Computed values

* 2H-AuAlO2 (11-20) (P63/mmc, hexagonal), t_film = 4.4 Å: DFT-PBE average nearest-neighbor distance 1.881 Å, distance between the top and bottom atomic planes of the slab 3.105 Å, separation of the closest pair of atoms 1.773 Å
* WGeSi (010) (Cm, monoclinic), t_film = 9.2 Å: DFT-PBEsol average nearest-neighbor distance 2.547 Å, distance between the top and bottom atomic planes of the slab 7.322 Å, separation of the closest pair of atoms 2.493 Å
* L10 NiFe (110), t_film = 8.7 Å: DFT-PBEsol average nearest-neighbor distance 2.440 Å, distance between the top and bottom atomic planes of the slab 6.972 Å, separation of the closest pair of atoms 2.423 Å
* rock-salt LiCl (Fm-3m), (110) surface, 14.3 Å film: DFT-PBEsol average nearest-neighbor distance 2.437 Å, distance between the top and bottom atomic planes of the slab 12.60 Å, separation of the closest pair of atoms 2.350 Å
* NaCoF4 (Cmmm), (010) surface, 7.1 Å film: DFT-PBEsol average nearest-neighbor distance 1.962 Å, distance between the top and bottom atomic planes of the slab 6.344 Å, separation of the closest pair of atoms 1.840 Å
* SnS (010) (Pnma, orthorhombic), t_film = 4.0 Å: DFT-PBEsol average nearest-neighbor distance 2.549 Å, distance between the top and bottom atomic planes of the slab 1.937 Å, separation of the closest pair of atoms 2.549 Å
* CdS (11-20) (P63/mmc, hexagonal), t_film = 11.5 Å: DFT-PBEsol average nearest-neighbor distance 2.609 Å, distance between the top and bottom atomic planes of the slab 10.83 Å, separation of the closest pair of atoms 2.606 Å
* β-GaSe (P63/mmc), sheet, 3 layers: PBE+D3(BJ) average nearest-neighbor distance 2.468 Å, z_max − z_min of the atomic positions 20.81 Å, mean layer spacing 7.988 Å
* InAlO3 (10-10) (P63/mmc, hexagonal), t_film = 5.6 Å: DFT-PBEsol average nearest-neighbor distance 1.895 Å, distance between the top and bottom atomic planes of the slab 4.654 Å, separation of the closest pair of atoms 1.745 Å
* ZnAs (Pbca), (001) surface, 7.6 Å film: DFT-PBE average nearest-neighbor distance 2.455 Å, distance between the top and bottom atomic planes of the slab 5.635 Å, separation of the closest pair of atoms 2.416 Å
* AuZnGa (P-62m), (10-10) surface, 6.3 Å film: DFT-r2SCAN average nearest-neighbor distance 2.600 Å, distance between the top and bottom atomic planes of the slab 4.557 Å, separation of the closest pair of atoms 2.572 Å
* VGeSi (110) (F222, orthorhombic), t_film = 8.2 Å: DFT-PBE average nearest-neighbor distance 2.484 Å, distance between the top and bottom atomic planes of the slab 7.831 Å, separation of the closest pair of atoms 2.417 Å
* WMoN (110) (P2/m, monoclinic), t_film = 4.9 Å: DFT-PBE average nearest-neighbor distance 2.004 Å, distance between the top and bottom atomic planes of the slab 3.689 Å, separation of the closest pair of atoms 1.971 Å
* CuFeCl4 (C2/m), sheet, 2 layers: rev-vdW-DF2 average nearest-neighbor distance 2.393 Å, z_max − z_min of the atomic positions 8.693 Å, mean layer spacing 5.795 Å
* PdNi (Pmmn), (100) surface, 8.1 Å film: DFT-PBE average nearest-neighbor distance 2.484 Å, distance between the top and bottom atomic planes of the slab 6.807 Å, separation of the closest pair of atoms 2.431 Å
* Ta2V (110) (I4/mmm, tetragonal), t_film = 4.5 Å: DFT-PBEsol average nearest-neighbor distance 2.514 Å, distance between the top and bottom atomic planes of the slab 2.123 Å, separation of the closest pair of atoms 2.514 Å